Simulation summary

## amorphous InGaZnO₄, Zn atom (bonded to 4 O; 3.61 Å from the defect) at an O vacancy (charge 0; the missing O was bonded to 3 In and 1 Zn; nearest metals In at 1.3 Å, In at 2.1 Å, Zn at 2.2 Å, In at 2.9 Å and Ga at 3.0 Å)
DFT (r2SCAN) results
remark: not checked against measurements; a learned potential made the glass; with the core hole its sign may differ
initial-state Zn 1s binding-energy shift (relative to its element's mean in the defect-free film): 0.61 eV
initial-state Zn 1s binding-energy shift (relative to the same atom without the defect): 0.22 eV